Calculated properties

Within r2SCAN meta-GGA, BiAlSn6O16 in C2/m is found to have a net magnetic moment μ of 0.00 μ_B/atom.

Within r²SCANh, GeSi₁₁C₁₂ in P31m, trigonal is found to have a volume per atom of 10.4 Å³/atom.

P₂₈S₅ in Pc, monoclinic was studied in r²SCAN+rVV10, where its net magnetic moment μ equals 0.00 μ_B/atom.

Cd₂TeS in I4̄2d, tetragonal was studied in r2SCAN meta-GGA, where its net magnetic moment μ equals 0.00 μ_B/atom.

CuSeO4 in P-1 was studied in r²SCAN+U+rVV10, where its volume per atom equals 13.5 Å³/atom.

Within r2SCAN meta-GGA, TiMo₃C₄ in Pm, monoclinic is found to have a calculated VBM–CBM gap of 0.00 eV.

Pb₂TiS₄ in Pbam, orthorhombic was studied in r²SCAN+rVV10, where its G equals 26 GPa and its elastic modulus equals 62 GPa.

Within r²SCAN+rVV10, a Sc₂TeSe₂(011) slab in Immm, orthorhombic is found to have a surface energy of 0.46 J/m2.

a MgPd₂Zn(213) slab in I4/mmm, tetragonal was studied in r2SCAN meta-GGA, where its electron work function equals 4.07 eV.

HfRu₃Be₂Al₆ in P6/mmm, hexagonal was studied in r2SCAN meta-GGA, where its volume per atom equals 13.8 Å³/atom.

a Ti₆TaSnO(103) slab in Pmn2₁, orthorhombic was studied in r2SCAN meta-GGA, where its surface energy equals 2.01 J/m2.

RbNaHo2O4 in P-6m2 was studied in r2SCAN meta-GGA, where its G equals 44 GPa and its elastic modulus equals 114 GPa.